DFT results

Task: estimate the AM05 result for tetragonal La₂NbO₅ (space group I4/m, no. 87).
Answer: calculated maximum bandgap in the neighbourhood of the Fermi energy 1.725 eV and calculated HOMO-LUMO energy gap ΔEHL 1.725 eV

Q: What does HSE06 give for tetragonal ordered In₀.₅Ga₀.₂₅Al₀.₂₅N (space group P4̄2m, no. 111)?
A: The calculated maximum bandgap in the neighbourhood of the Fermi energy is 1.909 eV and the calculated HOMO-LUMO energy gap ΔEHL is 1.909 eV.

Task: estimate the MS1 result for Cd_Tl in pyrochlore Tl₂Pt₂O₇ (1 of 8 replaced).
Answer: calculated maximum bandgap in the neighbourhood of the Fermi energy 0.829 eV and calculated HOMO-LUMO energy gap ΔEHL 0.000 eV

Task: estimate the HSE06 result for Cu_Zn (3-fold site) in rhombohedral MgZn₂WO₆ (space group R3, no. 146) (1 of 8 replaced) (remark: doubtful).
Answer: calculated maximum bandgap in the neighbourhood of the Fermi energy 2.932 eV